At the DFT (PBEsol) level, the (0001) surface of Ag8Cu [R-3] (6.9 Å film) (remark: doubtful) shows a workfunction of 4.61 eV. According to r2SCAN+SOC, a (0001)-oriented surface of Pd₃AuSn₂Sb₆ [R-3] (film thickness 3.8 Å) has a workfunction of 4.69 eV. At the DFT (PBEsol) level, the (11-20) surface of ThCd2 [P6/mmm] (7.5 Å film) shows a workfunction of 3.99 eV. According to r2SCAN meta-GGA, a (11-20)-oriented surface of AlTiSiN [P6₃mc] (film thickness 4.2 Å) (remark: doubtful: a label or description may not fit the structure that was computed) has a workfunction of 3.97 eV. At the DFT-LDA level, a (10-10)-oriented surface of Nb₂Co₃Sn [P6₃/mmc] (film thickness 8.6 Å) shows a workfunction of 4.05 eV. At the DFT (PBEsol) level, the (001) surface of BaPdSn [P213] (3.5 Å film) shows a workfunction of 3.52 eV. At the HSE06 hybrid DFT level, a (110)-oriented surface of Ir₃InAl₂ [P4/mmm] (film thickness 4.2 Å) shows a workfunction of 4.85 eV. At the DFT (PBEsol) level, a (100)-oriented surface of Ti₂Ni [I4/mcm] (film thickness 11.9 Å) shows a workfunction of 3.46 eV. At the r2SCAN meta-GGA level, a (110)-oriented surface of Ti₆C₅ [C2/m] (film thickness 13.1 Å) shows a workfunction of 2.63 eV. At the r2SCAN meta-GGA level, a (001)-oriented surface of PtCu₂ [I4₁/amd] (film thickness 11.1 Å) shows a workfunction of 5.26 eV. At the r2SCAN meta-GGA level, a film with its surfaces parallel to the (001) planes of LaPdGe₂ (~9 Å thick, outermost La replaced by Lu) shows a workfunction of 4.35 eV. At the r2SCAN meta-GGA level, the (001) surface of La3In2Ga2 [C2/m] (7.8 Å film) shows a workfunction of 3.18 eV.